Simulation summary

* gas-phase dissociative electron attachment e⁻ + Mg(thd) → Mg + thd⁻, thd: 2,2,6,6-tetramethyl-3,5-heptanedionato: r2SCAN-D4//ωB97X-D3(BJ) (remark: not checked against measurements) thermochemical threshold energy at 0 K 0.83 eV
* (1̄11) surface of β-ZrF₄, reaction Zr* + 4 F* + 4 HCl(g) → Zr vacancy + ZrCl4(g) + 4 HF(g) at a top Zr atom (originally bonded to 6 F), 1.80 nm² cell: ωB97M-V//r2SCAN+rVV10 (remark: r2SCAN+rVV10 missed its lab check on which materials etch) overall reaction energy per atom removed 3.62 eV
* dissociation step *cyclo[CH(SiI)CHCHCHCH] → *C5H5 + *SiI on MoSi₂(101̄1) (hexagonal, Si-terminated): r2SCAN+rVV10//rev-vdW-DF2 (remark: the same calculation in rev-vdW-DF2 missed its lab check; the surface itself rearranges) activation barrier from the adsorbed reactant 1.10 eV
* O vacancy near the interface of a HfO₂ and SiO₂ bilayer on Si(001), HfO₂ outermost, 0.1 Å into the amorphous HfO2 from interface 2, the first interface of SiO2 with HfO2, at a site bonded to 2 Hf + 1 Si: HISS (remark: one site in one model; the glass itself may hold the carrier; a nearby site is lower; a lower state of another sort isn't counted; the defect moves or rebonds away from this site; includes a wider rearrangement of the stack; not converged with the cell's size; a lower structure may be missing; the same calculation in HSE06 missed its lab check) transition level above valence band of Si (+2/0) 1.23 eV